Computed values

formula, symmetry, functional, remark, E_form [eV/atom]
CaPtCdSn, "Amm2, no. 38", DFT-PBEsol, -, -0.70
Zn2NI, "P3m1, no. 156", r2SCAN+D4, -, -0.12
ordered In0.25Ga0.75S, "P3m1, no. 156", PET-OMat-S (machine-learned potential), doubtful: it includes the strain energy of another functional's geometry, -0.58
MnLi3, P4/mmm, DFT-PBE, -, 0.26
ordered Ge0.5Si0.5O2, "Cc, no. 9", MACE-MPA-0 (machine-learned potential), -, -2.38
Cd2Hg4S3Te3, "P3m1, no. 156", DFT (r2SCAN), doubtful: it includes the strain energy of another functional's geometry, -0.33
Hf3S4Se2, P3m1, PET-MAD-S 1.6+D3(BJ) (machine-learned potential), -, -1.78
MnCr2CoB2, Cm, DFT-PBEsol, -, -0.42